At the DFT-r2SCAN level, Zr3Ta2N6 in R-3m shows a density of 8.76 g/cm³, an energy above competing phases of 156 meV/atom, a cohesive energy of 7.09 eV/atom and a states at Fermi level of 0.24 per eV per atom. According to DFT-r2SCAN, Zr₅Cd₄PbB₈ in #160 has a density of 7.68 g/cm³, an energy above competing phases of 34 meV/atom, a cohesive energy of 5.45 eV/atom and a states at Fermi level of 0.19 per eV per atom. At the r²SCAN+rVV10 level, In₂Ga₄Al₂SbAs₇ in #6 shows a density of 5.10 g/cm³, an energy above competing phases of 36 meV/atom and a cohesive energy of 3.48 eV/atom. At the r²SCAN+rVV10 level, BaTeSe3 in Pnma shows a density of 5.57 g/cm³, an energy above competing phases of 94 meV/atom, a cohesive energy of 3.51 eV/atom and a states at Fermi level of 0.06 per eV per atom. According to r²SCAN+rVV10, AgMgGaTe₃ in #8 has a density of 5.17 g/cm³, an energy above competing phases of 31 meV/atom and a cohesive energy of 3.10 eV/atom. At the DFT-r2SCAN level, V₁₂Re₃Ru in #221 shows a density of 9.88 g/cm³, an energy above competing phases of 2 meV/atom, a cohesive energy of 5.63 eV/atom and a states at Fermi level of 0.80 per eV per atom. At the r²SCAN+D4 level, Ra₂P in #164 shows a density of 4.87 g/cm³. According to DFT-r2SCAN, CrNbO₄ in #113 has a density of 5.33 g/cm³, an energy above competing phases of -13 meV/atom and a cohesive energy of 6.26 eV/atom. According to r²SCAN+rVV10, LiAgSiS3 in Cc has a density of 3.30 g/cm³, an energy above competing phases of 8 meV/atom and a cohesive energy of 3.97 eV/atom. At the DFT-r2SCAN level, Cs2Ba3Mn2Mo3O20 in I-4 shows a density of 4.28 g/cm³, an energy above competing phases of 28 meV/atom and a cohesive energy of 5.19 eV/atom. At the r²SCAN+rVV10 level, PbGaF₇ in #4 shows a density of 6.16 g/cm³, an energy above competing phases of 30 meV/atom and a cohesive energy of 3.82 eV/atom. According to DFT-r2SCAN, Ac3GeS2 in I4/mmm has a density of 7.34 g/cm³, an energy above competing phases of 43 meV/atom, a cohesive energy of 5.26 eV/atom and a states at Fermi level of 0.37 per eV per atom.